First-principles data

Crystal; Symmetry; Method; Largest principal value of the r2SCAN BTE lattice thermal conductivity tensor at room temperature [W/(m·K)]
lead thiohypodiphosphate (Pb2P2S6); P2_1/c; r2SCAN+rVV10; 0.69